First-principles data

O₃ adsorbed on the clean Ru(0001) surface (coverage 0.99 per nm², reacted: split into 3 × O (on Ru), 2 O-O bonds opened) was studied in vdW-DF2, where its shortest O_ads–Ru_surf bond distance equals 2.00 Å.